First-principles data

HfZrO4 (space group Pc), -2.4% uniaxial strain along [001], other dimensions held / PBE / calculated minimum vertical band gap: 4.232 eV
PbZnS₂ (space group No. 156), using the HgZnS₂ cell parameters / PBE / calculated minimum vertical band gap: 1.171 eV
Ga₂AlSbAs₂ (space group No. 8), (001) in-plane biaxial strain of -2% / HSE06@PBE / calculated minimum vertical band gap: 1.336 eV
WTe₂, atomically thin sheet / HSE06@PBE / calculated minimum vertical band gap: 1.744 eV
ordered Cd₀.₅Zn₀.₅S (space group No. 156) / HSE06@PBE / calculated minimum vertical band gap: 2.392 eV
Pb₃CdSSe₃ (space group No. 160), (0001) in-plane biaxial strain of +1% / PBE / calculated minimum vertical band gap: 0.409 eV
LuYTa₂O₈ (space group No. 5) / HSE06@PBE / calculated minimum vertical band gap: 6.163 eV
BaSrO2 (space group P4/mmm) / HSE06@PBE / calculated minimum vertical band gap: 3.728 eV
SnSi₅C₆ (space group No. 156), P = 5 GPa / PBEsol / calculated minimum vertical band gap: 2.430 eV
BaCl₂ (space group No. 62), ε_biax = -2.25% in the (100) plane, all other strains zero / HSE06 / calculated minimum vertical band gap: 6.124 eV
wurtzite AlSb (space group No. 186), (101̄0) in-plane biaxial strain of -1.5% / HSE06@PBE / calculated minimum vertical band gap: 1.427 eV; vs experiment: unstrained AlSb (zincblende, F-43m): smallest direct gap = 2.3 eV (295 K, critical point E0, electroreflectance)
SnSrHf₂O₆ (space group No. 123) / mBJ / calculated minimum vertical band gap: 3.802 eV
Sr₂HfSnO₆ (space group No. 123) / PBEsol / calculated minimum vertical band gap: 2.718 eV
2H-GeC, P = 3 GPa / HSE06@PBE / calculated minimum vertical band gap: 4.093 eV
Bi₂ScAlO₆ (space group No. 123), P = 3 GPa / PBEsol / calculated minimum vertical band gap: 1.002 eV
GeS₂, atomically thin sheet, ΔL/L_0 = +3% along the in-plane direction orthogonal to a shortest lattice vector, other dimensions clamped / HSE06@PBE / calculated minimum vertical band gap: 2.589 eV